| compound | space group | system | theory | remark | highest optical phonon frequency at Γ [1/cm] |
|---|---|---|---|---|---|
| Al1 As4 Ga1 Mg1 Sn1 | I-4, tetragonal | at a pressure of 3 GPa | N12 | without LO-TO splitting | 356 |
| Y2Se2Te | Immm | - | LDA | without LO-TO splitting | 207 |
| In6 N4 P1 Sb1 | P3m1, trigonal | - | PBEsol | without LO-TO splitting | 549 |
| Al1 Mo1 Nb4 | P4/mmm, tetragonal | - | PET-MAD-S 1.6 (machine-learned potential) | without LO-TO splitting | 307 |
| Ag3CuAl4 | P4/mmm | - | PBEsol | without LO-TO splitting | 290 |
| In1 N3 Sc1 Y1 | Imm2, orthorhombic | - | PET-OMat-S+D3(BJ) (machine-learned potential) | without LO-TO splitting | 538 |
| Al2 B2 Ga1 P5 | Cm, monoclinic | under uniaxial strain of +4.5% in the [010] direction, other dimensions fixed | r2SCAN | without LO-TO splitting | 682 |
| ordered Ge0.5Si0.5O2 | Cmmm, orthorhombic | +3% shear, axes [001] and [100] | PBEsol | without LO-TO splitting | 873 |